The (001) surface of K2IrBr6 (C2/m) (11.9 Å film) was studied in HSE, where its magnetic moment per atom equals 0.11 μ_B/atom.
Fe3Pt2Ni(110) surface (P4/mmm) (film thickness 11.2 Å) was studied in r²SCAN, where its magnetic moment per atom equals 1.82 μ_B/atom.
Within HSE, ThCr2Si2-type TbIr2Si2 is found to have a magnetic moment per atom of 1.23 μ_B/atom.
Within r2SCAN+D3(BJ)-ATM, VIr2(001) surface (I4_1/amd) (film thickness 5.8 Å) is found to have a magnetic moment per atom of 0.33 μ_B/atom.